Simulation summary

Within r2SCAN+rVV10, a single Ir adatom on one layer of pseudomorphic Rh on Ir(111) (remark: not checked against measurements; the program warned about an electronic state; the added element's arrangement is assumed) is found to have an adatom migration barrier for hopping in the most favourable direction of 0.253 eV.

Within r²SCAN, a Ga atom (bonded to 4 O; 3.37 Å from the defect) at an O vacancy holding two H (charge +2; as one H on metal and a hydroxyl; the missing O was bonded to 4 In; nearest metals In at 2.3 Å, In at 2.3 Å, In at 2.3 Å, In at 2.6 Å and Ga at 3.6 Å) in amorphous InGaZnO4 of low density (5.53 g/cm³) (remark: not checked against measurements; a learned potential made the glass; without the cell's charged background, about 0.2 eV higher per unit of positive charge; with the core hole its sign may differ) is found to have an initial-state gallium 1s core-electron binding energy minus its mean value in the film without defects of 0.35 eV and an initial-state Ga 1s core-level binding energy shift relative to the same atom in the defect-free structure of 0.13 eV.

Within transition-state theory on r2SCAN+rVV10, the reaction [C4H7O]* + Ru(EtCp)2 → EtCp* + [C4H7O]Ru(EtCp)* (Ru(EtCp)2 = bis(ethylcyclopentadienyl)ruthenium) at a full inhibitor layer of butanal (bound by butanal → C4H7O* + ½ H2; 5.6 per nm²), less one molecule per cell, on bare TiN(100) (1.78 nm² cell, gas at 10 Pa) (remark: not checked against measurements; from a constrained structure, not a true saddle; the final products' energy is unknown; with estimated vibrations) is found to have a lg(r_net / s⁻¹) per site, competing pathways excluded, T = 150 °C of -44.0, a lg(r_net / s⁻¹) per site, competing pathways excluded, T = 250 °C of -35.8 and a lg(r_net / s⁻¹) per site, competing pathways excluded, T = 350 °C of -30.2.

interstitial H in a metal/insulator/metal stack of amorphous SiO₂ between Ru(0001) electrodes, with 1.1 more O per nm² (1.1 Å from the electrode's outer plane at interface 1, 10.5×10¹³ per cm²) was studied in r²SCAN (remark: one site in one model), where its number of electrons transferred from the defect to the electrode (Bader) equals -0.28, its net Bader charge of the H atom equals -0.29 e and its length of the shortest bond formed by the H atom, with Ru equals 1.86 Å.